First-principles data

With r2SCAN meta-GGA, we obtain for Rb2Si3O7 in R-3m a magnetization M of 0.0 μB/atom. Calculations on the scandium rhodium silicide ScRhSi in Pnma with r2SCAN+rVV10 yield a magnetization M of 0.0 μB/atom. With r2SCAN meta-GGA, we obtain for Li3PH(BH4) in Cm a magnetization M of 0.0 μB/atom. Calculations on the cesium mercury antimonide CsHgSb in P213 with DFT (PBEsol) yield a magnetization M of 0.0 μB/atom. With r2SCAN meta-GGA, we obtain for orthorhombic CsReO4 a magnetization M of 0.0 μB/atom. Calculations on Lu2YS4 in Cmmm with DFT (PBEsol) yield a magnetization M of 0.0 μB/atom. Calculations on Sc2PS in R-3m with r2SCAN+rVV10 yield a magnetization M of 0.0 μB/atom. With r2SCAN+rVV10, we obtain for the bismuth platinum chloride BiPtCl in P4/nmm a magnetization M of 0.0 μB/atom. With HSE06 hybrid DFT, we obtain for PbBeGeO4 in I-4 a magnetization M of 0.0 μB/atom. With HSE06 hybrid DFT, we obtain for KCl2F in P-6m2 a magnetization M of 0.0 μB/atom. Calculations on the yttrium phosphide YP3 in R-3m with r2SCAN+rVV10 yield a magnetization M of 0.0 μB/atom. With r2SCAN meta-GGA, we obtain for intermetallic Li2MgIr in P-43m a magnetization M of 0.0 μB/atom.